DFT results

ordered Mg0.2Cd0.8S (space group I-4m2, no. 119) by PET-OMat-S (machine-learned potential) => V/N 26 Å³ per atom
Ge1 Mg2 O6 Si1 (space group R3, no. 146), +0.5% (0001) biaxial strain by r2SCAN => mh* (harmonic average over directions) 2.381 m0
Ba3 O9 Ti2 Zr1 (space group Pmm2, no. 25), 3 GPa by r2SCAN (remark: doubtful) => mh* (harmonic average over directions) 1.322 m0
Ag2 Nb1 O6 Ta1 (space group R-3, no. 148) by MACE-MPA-0+D3(BJ) (machine-learned potential) => V/N 12 Å³ per atom